Formula, Symmetry, Case, Functional, Electronic density of states near the Fermi level (within about 0.4 eV) [states/eV per atom]
Ba₄CaSn₃O₁₂, "Im3̄m, no. 229", "neutral point defect V_O (next to 2 Sn), 40-atom cell", HSE, 0.563
Ga₂SnBi₂, "I4/mmm, no. 139", "point defect Ag_Bi, 1 in 10", MS-PBEl, 0.486
TaW₂Mo₅, "I4/mmm, no. 139", "substitutional vanadium impurity at the W site, 1 in 8", r²SCAN, 0.456
tetragonal Pt₃Al, "P4/mbm, no. 127", "point defect Au_Pt (site 2 of 3), 1 in 24", TM, 0.502
Ta₂RuCo₅, "Cmmm, no. 65", -, HSE12s, 0.241
Cr₁₅Sb, "I4₁/amd, no. 141", far pair, MS0, 0.776
HfZr₂NbN₄, "P4/mmm, no. 123", "point defect Ti_Zr, 1 in 8", r²SCAN, 0.328
YPd₃S₄, "Pm3̄n, no. 223", "point defect Br_S, 1 in 16", r²SCAN+D3(BJ), 0.284
LaNi₄Zn₂, "I4/mmm, no. 139", "neutral point defect V_La, 28-atom cell", LDA, 1.061
RhSn₂, "I4/mcm, no. 140", "point defect Li_Sn, 1 in 16", r²SCAN, 0.390
Ca2Ir4ZnGa3, P-4m2, "neutral Ir vacancy (site 2 of 3), 40-atom cell", GGA-PBEsol, 0.421
hcp Ag, P63/mmc, -, r²SCAN+SOC, 0.267
PtNi3Al4, I4/mmm, "In substituting for Al, 1 in 16", GGA-PBEsol, 0.441
Cu3Au-type VIr₃, -, "point defect Ti_V, 1 in 8", r²SCAN+SOC, 0.566
YPt₂Pd, "P4/mmm, no. 123", -, HISS, 0.390
TaTi₂C₃, "P3̄m1, no. 164", "point defect B_C (next to 3 Ta and 3 Ti), 1 in 12", r²SCAN, 0.228